Simulation summary

Formula & Space group & Case & Method & Remark & Result \\
\hline
Zr8N7 & C2/m & neutral point defect V_N (site 2 of 4), calculated in a cell of 30 atoms & r²SCAN & - & density of states within about 0.4 eV of the Fermi level 0.347 states/eV per atom \\
CoMo6Ti & C2/m & neutral point defect V_Mo (next to 1 Co, 10 Mo and 3 Ti), calculated in a cell of 24 atoms & r2SCAN+rVV10 & - & density of states within about 0.4 eV of the Fermi level 0.835 states/eV per atom; spin polarisation near the Fermi level 7.74 %; net spin moment of the cell 6.298 μB; largest spin moment on one atom 1.848 μB \\
Y8Ge3TeSe4 & R-3m & point defect Br_Se (site 1 of 2), sublattice concentration 1/8 & PBEsol & - & density of states within about 0.4 eV of the Fermi level 0.294 states/eV per atom \\
C15 ZrCr2 & Fd-3m & neutral Zr-on-Cr antisite, 24-atom cell & WC & - & density of states within about 0.4 eV of the Fermi level 0.932 states/eV per atom \\
Au5Pd2Mg & Pbam & point defect Zn_Au (site 3 of 3), sublattice concentration 1/20 & HISS & - & density of states within about 0.4 eV of the Fermi level 0.202 states/eV per atom \\
Ag7In3 & C2/m & - & r²SCAN & - & density of states within about 0.4 eV of the Fermi level 0.272 states/eV per atom \\
Bi3Pd12Zr & P4/mmm & neutral point defect Kr_i, calculated in a cell of 32 atoms & PBEsol & doubtful: the average over energy may be far from the value at the Fermi level itself, and can even change the other way & density of states within about 0.4 eV of the Fermi level 0.434 states/eV per atom \\
Zr3Y5N8 & R-3m & - & v2-sregTM & - & density of states within about 0.4 eV of the Fermi level 0.212 states/eV per atom \\